When NbWGa [I4mm] is calculated with PET-OMat-S (machine-learned potential), the arithmetic mean of the Voigt and Reuss shear moduli is 90.58 GPa, the Young's modulus (Voigt–Reuss–Hill average) is 233.9 GPa, the elastic stiffness c11 is 268.2 GPa, the elastic stiffness c12 is 149.4 GPa, the elastic stiffness c13 is 125.9 GPa and the elastic stiffness c33 is 346.0 GPa.
We ran MACE-MPA-0 (machine-learned potential) on Sc₄Au₂ZnAl [R3̄m] and found that its arithmetic mean of the Voigt and Reuss shear moduli is 35.80 GPa, its Young's modulus (Voigt–Reuss–Hill average) is 93.27 GPa, its elastic stiffness c11 is 141.1 GPa, its elastic stiffness c12 is 58.09 GPa, its elastic stiffness c13 is 38.17 GPa and its elastic stiffness c33 is 157.4 GPa.
When Mg₂TiGeO₆ [C2/m] (1:1 superlattice) is calculated with SevenNet-0 (machine-learned potential), the arithmetic mean of the Voigt and Reuss shear moduli is 53.54 GPa, the Young's modulus (Voigt–Reuss–Hill average) is 143.7 GPa, the ω_max(Γ) of the simulation cell is 682.4 cm⁻¹, the polycrystalline Poisson's ratio ν (Hill average) is 0.342, the polycrystalline longitudinal sound velocity is 7.005 km s⁻¹ and the isotropic aggregate VS is 3.431 km s⁻¹.
When Ti₂Cu₃Ag₃ [Pmm2] (1:1 superlattice) is calculated with EAM (force field), the arithmetic mean of the Voigt and Reuss shear moduli is 32.96 GPa, the Young's modulus (Voigt–Reuss–Hill average) is 90.58 GPa, the ω_max(Γ) of the simulation cell is 257.1 cm⁻¹, the polycrystalline Poisson's ratio ν (Hill average) is 0.374, the polycrystalline longitudinal sound velocity is 4.511 km s⁻¹ and the isotropic aggregate VS is 2.024 km s⁻¹.
We ran MACE-MPA-0 (machine-learned potential) on Ta8CuAuGa2 [P4212] (2 + 2 superlattice) and found that its arithmetic mean of the Voigt and Reuss shear moduli is 55.57 GPa, its Young's modulus (Voigt–Reuss–Hill average) is 153.0 GPa, its polycrystalline Poisson's ratio ν (Hill average) is 0.377, its polycrystalline longitudinal sound velocity is 4.327 km s⁻¹, its isotropic aggregate VS is 1.924 km s⁻¹ and its ΘD (elastic) is 251.2 K.
When Zr6FeSe2 [P-62m] is calculated with MACE-MPA-0 (machine-learned potential), the arithmetic mean of the Voigt and Reuss shear moduli is 54.32 GPa, the Young's modulus (Voigt–Reuss–Hill average) is 145.2 GPa, the elastic stiffness c11 is 206.8 GPa, the elastic stiffness c12 is 114.9 GPa, the elastic stiffness c13 is 118.7 GPa and the elastic stiffness c33 is 213.9 GPa.
We ran PET-OMat-S (machine-learned potential) on MgMnSe2 [P4/nmm] (2 + 2 superlattice) (remark: not the ground state) and found that its arithmetic mean of the Voigt and Reuss shear moduli is 36.35 GPa, its Young's modulus (Voigt–Reuss–Hill average) is 91.68 GPa, its polycrystalline Poisson's ratio ν (Hill average) is 0.261, its polycrystalline longitudinal sound velocity is 4.856 km s⁻¹, its isotropic aggregate VS is 2.761 km s⁻¹ and its ΘD (elastic) is 333.1 K.
We ran MACE-MPA-0 (machine-learned potential) on BaFeCoP₂ [I4̄m2] and found that its arithmetic mean of the Voigt and Reuss shear moduli is 49.19 GPa, its Young's modulus (Voigt–Reuss–Hill average) is 125.9 GPa, its elastic stiffness c11 is 185.5 GPa, its elastic stiffness c12 is 58.02 GPa, its elastic stiffness c13 is 71.30 GPa and its elastic stiffness c33 is 107.8 GPa.